DFT results

[PBEsol] CN3Ti4 (space group No. 123), (110) surface plane, 10.6 Å film: specific surface energy = 1.6 J/m2
[BLYP] O5Ta2 (space group No. 65), (010) surface plane, 6.6 Å film: specific surface energy = 0.6 J/m2
[LDA] AlYO3 (space group P3m1), (11-20) surface, 9.9 Å film: specific surface energy = 0.6 J/m2
[WC] SrPd2Ge2 (space group I4/mmm), (100) surface, 8.7 Å film (remark: doubtful: it includes the strain energy of another functional's geometry): specific surface energy = 1.1 J/m2